Calculated properties

Sc6RuTe2 (space group P-62m, #189), uniaxial strain ∥ [1-100]: -2.25% by PBEsol+DMFT → max. long-lived d moment (PM state) 0.032 Bohr magnetons, largest equal-time local magnetic moment of any d shell 1.476 Bohr magnetons, quasiparticle mass enhancement 1/Z 1.010
TiSn4S10 (space group P-3m1, #164) by PBEsol+DMFT → max. long-lived d moment (PM state) 0.000 Bohr magnetons, largest equal-time local magnetic moment of any d shell 1.412 Bohr magnetons
Ti3Te (space group Pm-3n) by PBEsol+DMFT → max. long-lived d moment (PM state) 0.281 Bohr magnetons, largest equal-time local magnetic moment of any d shell 1.699 Bohr magnetons, quasiparticle mass enhancement 1/Z 1.268
TiMoFe2As4 (space group Pm) by PBEsol+DMFT → max. long-lived d moment (PM state) 1.677 Bohr magnetons, largest equal-time local magnetic moment of any d shell 2.269 Bohr magnetons
LaCuO3 (space group R-3c), -0.5% biaxial strain in the (0001) plane by PBEsol+DMFT → max. long-lived d moment (PM state) 0.101 Bohr magnetons, largest equal-time local magnetic moment of any d shell 0.941 Bohr magnetons, quasiparticle mass enhancement 1/Z 1.314
VS2 (space group Fd-3m, #227) by PBEsol+DMFT → max. long-lived d moment (PM state) 0.491 Bohr magnetons, largest equal-time local magnetic moment of any d shell 1.843 Bohr magnetons, quasiparticle mass enhancement 1/Z 1.462
Ti6C2O (space group P42/mnm) by PBEsol+DMFT → max. long-lived d moment (PM state) 0.126 Bohr magnetons, largest equal-time local magnetic moment of any d shell 1.591 Bohr magnetons, quasiparticle mass enhancement 1/Z 1.192
MnN (space group I4/mmm, #139) by PBEsol+DMFT → max. long-lived d moment (PM state) 3.309 Bohr magnetons, largest equal-time local magnetic moment of any d shell 3.558 Bohr magnetons
ordered Mg1.5Zn0.5VO4 (space group R-3m, #166), uniaxial strain ∥ [0001]: +1.2% by PBEsol+DMFT → max. long-lived d moment (PM state) 0.989 Bohr magnetons, largest equal-time local magnetic moment of any d shell 1.538 Bohr magnetons
ordered TaNiAl0.5In0.5 (space group P-4m2, #115) by PBEsol+DMFT → max. long-lived d moment (PM state) 0.025 Bohr magnetons, largest equal-time local magnetic moment of any d shell 1.046 Bohr magnetons
BaSrNiSbO6 (space group F-43m, #216), +1% biaxial strain parallel to (001) by PBEsol+DMFT → max. long-lived d moment (PM state) 0.670 Bohr magnetons, largest equal-time local magnetic moment of any d shell 1.390 Bohr magnetons, quasiparticle mass enhancement 1/Z 2.434
ordered Hf0.5Zr0.5VSe4 (space group P2/m, #10), at 2 GPa by PBEsol+DMFT → max. long-lived d moment (PM state) 0.924 Bohr magnetons, largest equal-time local magnetic moment of any d shell 1.998 Bohr magnetons, quasiparticle mass enhancement 1/Z 1.831
RbCuInF6 (space group P312, #149) by PBEsol+DMFT → max. long-lived d moment (PM state) 0.961 Bohr magnetons, largest equal-time local magnetic moment of any d shell 0.981 Bohr magnetons
Ni5Ir (space group P4/mmm, #123) by PBEsol+DMFT → max. long-lived d moment (PM state) 0.352 Bohr magnetons, largest equal-time local magnetic moment of any d shell 1.053 Bohr magnetons, quasiparticle mass enhancement 1/Z 2.118
La2Pd2Au3 (space group C2/m, #12), -0.75% biaxial strain parallel to (010) by PBEsol+DMFT → max. long-lived d moment (PM state) 0.006 Bohr magnetons, largest equal-time local magnetic moment of any d shell 0.693 Bohr magnetons, quasiparticle mass enhancement 1/Z 1.005
L12 Ni3Fe (space group Pm-3m) by PBEsol+DMFT → max. long-lived d moment (PM state) 2.562 Bohr magnetons, largest equal-time local magnetic moment of any d shell 2.773 Bohr magnetons
Co2Pt2Ni3 (space group C2/m), +0.8% uniaxial strain along [010] by PBEsol+DMFT → max. long-lived d moment (PM state) 1.180 Bohr magnetons, largest equal-time local magnetic moment of any d shell 1.750 Bohr magnetons, quasiparticle mass enhancement 1/Z 2.376
CsCl-type CoSi by PBEsol+DMFT → max. long-lived d moment (PM state) 0.259 Bohr magnetons, largest equal-time local magnetic moment of any d shell 1.310 Bohr magnetons, quasiparticle mass enhancement 1/Z 1.448
MgZrCo2 (space group Fm-3m), +3% biaxial strain in the (110) plane by PBEsol+DMFT → max. long-lived d moment (PM state) 0.163 Bohr magnetons, largest equal-time local magnetic moment of any d shell 1.410 Bohr magnetons, quasiparticle mass enhancement 1/Z 1.444
MnNiSeS (space group Pmm2, #25) by PBEsol+DMFT → max. long-lived d moment (PM state) 1.407 Bohr magnetons, largest equal-time local magnetic moment of any d shell 2.487 Bohr magnetons, quasiparticle mass enhancement 1/Z 2.159
Zr4Ir2Co (space group R-3m, #166), -1% biaxial strain parallel to (0001) by PBEsol+DMFT → max. long-lived d moment (PM state) 0.646 Bohr magnetons, largest equal-time local magnetic moment of any d shell 1.544 Bohr magnetons, quasiparticle mass enhancement 1/Z 1.477
YCoF6 (space group R-3, #148) by PBEsol+DMFT → max. long-lived d moment (PM state) 3.816 Bohr magnetons, largest equal-time local magnetic moment of any d shell 3.837 Bohr magnetons
Gd2MoO2 (space group I4/mmm, #139) by PBEsol+DMFT → max. long-lived d moment (PM state) 4.083 Bohr magnetons, largest equal-time local magnetic moment of any d shell 4.196 Bohr magnetons
ScRhSnAl4 (space group P4/mmm), -0.5% biaxial strain in the (100) plane by PBEsol+DMFT → max. long-lived d moment (PM state) 0.038 Bohr magnetons, largest equal-time local magnetic moment of any d shell 1.091 Bohr magnetons, quasiparticle mass enhancement 1/Z 1.009
WTiNb2O8 (space group Cm, #8) by PBEsol+DMFT → max. long-lived d moment (PM state) 0.124 Bohr magnetons, largest equal-time local magnetic moment of any d shell 1.431 Bohr magnetons, quasiparticle mass enhancement 1/Z 1.075
RuNiCo4 (space group C2/m, #12), constrained to the RuIrCo4 lattice by PBEsol+DMFT → max. long-lived d moment (PM state) 1.406 Bohr magnetons, largest equal-time local magnetic moment of any d shell 1.844 Bohr magnetons, quasiparticle mass enhancement 1/Z 3.157
MgMnAu4Zn2 (space group P4/mmm, #123) by PBEsol+DMFT → max. long-lived d moment (PM state) 3.679 Bohr magnetons, largest equal-time local magnetic moment of any d shell 3.776 Bohr magnetons
WCrSi3C5 (space group P3m1, #156), constrained to the WTiSi3C5 lattice by PBEsol+DMFT → max. long-lived d moment (PM state) 1.479 Bohr magnetons, largest equal-time local magnetic moment of any d shell 2.324 Bohr magnetons
MnS (space group P42/mnm, #136), at 7.5 GPa by PBEsol+DMFT → max. long-lived d moment (PM state) 4.287 Bohr magnetons, largest equal-time local magnetic moment of any d shell 4.366 Bohr magnetons
LuCrO4 (space group C2/c, #15), constrained to the LuMoO4 lattice by PBEsol+DMFT → max. long-lived d moment (PM state) 0.985 Bohr magnetons, largest equal-time local magnetic moment of any d shell 1.824 Bohr magnetons, quasiparticle mass enhancement 1/Z 2.524
HfNiPb (space group Pnma, #62) by PBEsol+DMFT → max. long-lived d moment (PM state) 0.066 Bohr magnetons, largest equal-time local magnetic moment of any d shell 1.018 Bohr magnetons, quasiparticle mass enhancement 1/Z 1.158
RuGe (space group P63/mmc, #194), initialized in the NiAs-type phase by PBEsol+DMFT → max. long-lived d moment (PM state) 0.136 Bohr magnetons, largest equal-time local magnetic moment of any d shell 1.450 Bohr magnetons, quasiparticle mass enhancement 1/Z 1.211